Simulation summary

We ran vdW-DF3-opt2 on a (101)-oriented surface of SrMg₄ intermetallic in #87 (film thickness 12.8 Å) (remark: doubtful: it includes the strain energy of another functional's geometry) and found that its γ_surf is 0.78 J/m².

When a (100)-oriented surface of Au₃Cu₇ intermetallic in #12 (film thickness 19.9 Å) is calculated with HSEsol (remark: doubtful: it includes the strain energy of another functional's geometry), the γ_surf is 1.51 J/m².

When HgCdOSe (100) in #29 (film thickness 6.7 Å) is calculated with GGA-PBEsol, the γ_surf is 0.32 J/m².

We ran GGA-PBEsol on a (010)-oriented surface of Zr₂CoSi₂ (zirconium cobalt silicide) in #12 (film thickness 3.8 Å) and found that its γ_surf is 2.54 J/m².

We ran r²SCAN+SOC on a (101̄1)-oriented surface of Pt₃Ag₂ intermetallic in #166 (film thickness 7.2 Å) (remark: doubtful: it includes the strain energy of another functional's geometry) and found that its γ_surf is 1.68 J/m².

We ran r²SCAN on a (112̄0)-oriented surface of AgCu₃Al₂ intermetallic in #156 (film thickness 6.9 Å) and found that its γ_surf is 1.20 J/m².

When a (010)-oriented surface of SrLaCuSe₃ (strontium lanthanum copper selenide) in #11 (film thickness 10.3 Å) is calculated with HISS+SOC (remark: doubtful: it includes the strain energy of another functional's geometry), the γ_surf is 0.72 J/m².

We ran SCAN on cubic Li₂S (110) (film thickness 22.1 Å) (remark: doubtful: it includes the strain energy of another functional's geometry) and found that its γ_surf is 0.61 J/m².

When a (001)-oriented surface of CaPdCd intermetallic in #62 (film thickness 8.4 Å) is calculated with r²SCAN+D3(BJ)-ATM, the γ_surf is 1.13 J/m².

When a (101̄0)-oriented surface of CaMgCu intermetallic in #189 (film thickness 13.0 Å) is calculated with GGA-PBEsol, the γ_surf is 0.87 J/m².

When a (010)-oriented surface of MgHg₂Te₃ (magnesium mercury telluride) in #9 (film thickness 6.9 Å) is calculated with PBEsol+D3(BJ) (remark: doubtful: it includes the strain energy of another functional's geometry), the γ_surf is 0.52 J/m².

We ran AM05 on a (101)-oriented surface of BaLa₂O₂ (barium lanthanum oxide) in #139 (film thickness 12.2 Å) (remark: doubtful: it includes the strain energy of another functional's geometry) and found that its γ_surf is 0.68 J/m².

When ordered Hf₀.₂Ti₀.₈N (110) in #139 (film thickness 6.4 Å) is calculated with MACE-MPA-0 (machine-learned potential), the γ_surf is 1.35 J/m².

When a (112̄0)-oriented surface of BaSrIrGa intermetallic in #160 (film thickness 6.5 Å) is calculated with PET-OMAD-S (machine-learned potential), the γ_surf is 0.56 J/m².

We ran r²SCAN on a (101)-oriented surface of LuPb₂ intermetallic in #139 (film thickness 7.3 Å) and found that its γ_surf is 0.67 J/m².

When Mn (0001) in #194 (film thickness 9.9 Å) is calculated with HSE (remark: doubtful: it includes the strain energy of another functional's geometry), the γ_surf is 3.02 J/m².

We ran MACE-MPA-0 (machine-learned potential) on a (101)-oriented surface of Ba₂Rh intermetallic in #136 (film thickness 7.7 Å) and found that its γ_surf is 0.35 J/m².

We ran r²SCAN on a (010)-oriented surface of Ba₂In₂Bi₂P (barium indium bismuth phosphide) in #12 (film thickness 8.6 Å) and found that its γ_surf is 0.47 J/m².

We ran r²SCAN+rVV10 on a (101̄0)-oriented surface of Pd₇Cu₄Ga intermetallic in #164 (film thickness 11.0 Å) and found that its γ_surf is 1.98 J/m².

We ran r²SCAN+SOC on a (100)-oriented surface of Ir₂Si (iridium silicide) in #62 (film thickness 13.1 Å) (remark: doubtful: it includes the strain energy of another functional's geometry) and found that its γ_surf is 2.48 J/m².

We ran PET-MAD-S 1.6 (machine-learned potential) on ordered Hg₀.₅Zn₀.₅Te (100) in #33 (film thickness 7.7 Å) and found that its γ_surf is 0.23 J/m².

We ran HSE on a (100)-oriented surface of LaSb₂ (lanthanum antimonide) in #129 (film thickness 9.0 Å) (remark: doubtful: it includes the strain energy of another functional's geometry) and found that its γ_surf is 0.48 J/m².

We ran HSE on a (100)-oriented surface of BaAuZn₂Si (barium gold zinc silicide) in #107 (film thickness 6.6 Å) (remark: doubtful: it includes the strain energy of another functional's geometry) and found that its γ_surf is 0.80 J/m².

We ran r²SCAN on the (010) surface of RhSbO4 in P21/c (6.9 Å film) (remark: doubtful: this method may have relaxed the cell to another structure than the given one) and found that its γ_surf is 1.57 J/m².

We ran r²SCAN on a (110)-oriented surface of Ti₃Ir₂Pd intermetallic in #123 (film thickness 8.1 Å) and found that its γ_surf is 2.06 J/m².

When a (112̄0)-oriented surface of TiCrAlC (titanium chromium aluminum carbide) in #187 (film thickness 4.4 Å) is calculated with r²SCAN+rVV10, the γ_surf is 2.68 J/m².

We ran PET-MAD-S 1.6 (machine-learned potential) on CdPb₂STe₂ (101̄0) in #164 (film thickness 11.3 Å) and found that its γ_surf is 0.34 J/m².

When a (100)-oriented surface of CaPd₂Sn intermetallic in #33 (film thickness 3.7 Å) is calculated with GGA-PBEsol, the γ_surf is 1.11 J/m².

We ran WC on the (100) surface of TiAgIn in C2/m (14.3 Å film) (remark: doubtful: it includes the strain energy of another functional's geometry) and found that its γ_surf is 1.34 J/m².

When a (001)-oriented surface of Mg₅Rh₆Cu intermetallic in #71 (film thickness 13.0 Å) is calculated with PET-MAD-S 1.6 (machine-learned potential), the γ_surf is 1.79 J/m².

We ran r²SCAN on a (001)-oriented surface of NbWB (niobium tungsten boride) in #63 (film thickness 7.9 Å) and found that its γ_surf is 3.85 J/m².

When a (001)-oriented surface of TaPt₂ intermetallic in #63 (film thickness 7.1 Å) is calculated with r²SCAN, the γ_surf is 1.93 J/m².